Q: What does optB86b-vdW give for Ti2HfCN2 in I4/mmm, #139?
A: The calculated bandgap is 0.00 eV.